Simulation summary

At the r²SCAN molecular dynamics level, the recoil ejection of F from the surface of fluorinated monoclinic HfO₂(001) (7.6 bridging F per nm²) after a further 5.7 replacements per nm² of O by 2 F (16.62 eV F recoil perpendicular to and away from the surface, site 2.37 Å below the outermost atom, 3 F–Hf surface bonds, cell area 1.06 nm², 0 K, one run) shows a force pulling the F back (at 44.93 fs) of 1.05 eV/Å, a force pulling the F back (at 55.16 fs) of 0.67 eV/Å and a force pulling the F back (at 67.64 fs) of 0.34 eV/Å.